We ran PBEsol on Li2RhGa intermetallic (F-43m, No. 216) and found that its density of states within about 0.2 eV of the Fermi level is 0.327 states/eV per atom and its mean Fermi velocity is 7.820 10⁵ m/s.